* Y2ScAlO6 (P21/c): DFT-r2SCAN EST(h⁺) 0.45 eV, hole polaron level depth (ε_pol − E_VBM) 1.52 eV
* MoS2, doped with 10^20.7 cm⁻³ Nb, grown at 1100 °C with anion share 0.75: our DFT code (r2SCAN) log₁₀(p/cm⁻³) 20.70, log₁₀ of the solubility C_sol in cm⁻³ 20.85, supersaturation expressed as a chemical potential difference -0.114 eV
* K2Zn3S4 (Ibam, orthorhombic): DFT-r2SCAN net magnetic moment μ 0.00 μ_B/atom
* PdPtCu (C2/m, monoclinic), (13-1) slab: DFT-r2SCAN E_vac − EF 5.25 eV
* CuNbTe2 (P6_3mc, hexagonal): r2SCAN+rVV10 calculated band gap 0.00 eV
* GaAs:Zn ([Zn] = 10^17.4 cm⁻³, growth temperature 400 °C, anion share 0.5): VASP (PBEsol with hybrid band edges) (remark: an upper limit) log10 of the number of compensating elementary charges per cm³ 12
* AsH3/Si(100) (Ge–Ge dimer site): CCSD(T) embedded in MP2 binding energy of the molecularly adsorbed state 0.631 eV, hydrogen transfer barrier 0.560 eV, Eb (dissociated molecule) 2.35 eV, energy of the intact adsorbate relative to the dissociated state 1.71 eV
* TiNbPd8 (P-4m2, tetragonal), NM calculation: DFT-r2SCAN ΔEf -0.47 eV per atom
* In(TeO3)Cl (P21/c): HSE06+D3 calculated min. direct gap 4.58 eV, mass density 5.62 g/cm³, signed distance to the hull of all other phases (positive above) -16 meV/atom
* Ac2Th5Si12 (P6/mmm, hexagonal): r2SCAN+rVV10 calculated band gap 0.00 eV
* NaNb2Se4 (P-3m1, trigonal), (0001) slab: DFT-r2SCAN surface energy 0.05 J m-2
* ThPa3 (Pm-3m, cubic), (110) slab: DFT-PBE E_vac − EF 3.28 eV
* Th2CN (I4_1/amd, tetragonal): DFT-r2SCAN net magnetic moment μ 0.00 μ_B/atom
* A15 Mo3Ge: DFT-r2SCAN net magnetic moment μ 0.00 μ_B/atom
* Ba2AlNbO6 (Fm-3m, cubic): DFT-r2SCAN ΔEf -3.23 eV per atom
* CsPdBr3 (Pm-3m), no spin: r2SCAN+rVV10 ΔEf -1.12 eV per atom
* MgBe2O3 (Cmc2_1, orthorhombic): DFT-HSE06 calculated band gap 7.21 eV
* Cu3PS4 (P-43m, cubic): DFT-HSE06 calculated band gap 0.80 eV
* Y2Te2S (Immm, orthorhombic): r2SCAN+rVV10 ΔEf -1.86 eV per atom
* α-TiPt, (100) slab: r2SCAN+rVV10 E_vac − EF 4.20 eV
* CuAl2-type Zr2Fe, (110) slab, NM calculation: DFT-PBE surface energy 1.77 J m-2
* Si: the Si(001) surface with 2 B and 4 H added, structure 822b1f: our DFT code (PBEsol) total energy change from the initial state 0.29 eV
* ThAlSiN (P4/nmm): r2SCAN+rVV10 net magnetic moment μ 0.00 μ_B/atom
* InNbS2 (P-6m2), (0001) surface: DFT-PBE surface energy 0.15 J m-2
* Cs2Ba8Pt3Au7 (Amm2): DFT-PBE calculated band gap 0.00 eV
* ZrGeAs (P4/nmm, tetragonal): r2SCAN+rVV10 cell volume per atom 18.8 Å³/atom
* Eu2NBr (R-3m, rhombohedral): DFT-r2SCAN (remark: the magnetic order is undecided) net magnetic moment μ 3.50 μ_B/atom
* KCu3Te2 (C2/m), element: Cu, temperature: 600, vacancies: 4: PET-MAD corrected by r2SCAN+rVV10, by classical dynamics (remark: the mean slope of a curved Arrhenius plot) Arrhenius barrier E_act for Cu diffusion at a vacancy fraction of 4% on Cu sites, by MD with a DFT-corrected force field 0.37 eV
* CaPtSi3 (I4mm, tetragonal): DFT-r2SCAN cell volume per atom 17.6 Å³/atom
* KLiCdO2 (C2/m): DFT-r2SCAN net magnetic moment μ 0.00 μ_B/atom
* CsBaPt4 (F-43m, cubic), (110) slab: DFT-PBE E_vac − EF 2.53 eV
* Sr2Ca9O11 (P-1): G0W0@r2SCAN smallest direct quasiparticle gap from G0W0 on top of r2SCAN 6.63 eV, lowest direct bandgap relative to the fundamental bandgap (one-shot GW from r2SCAN) 0.34 eV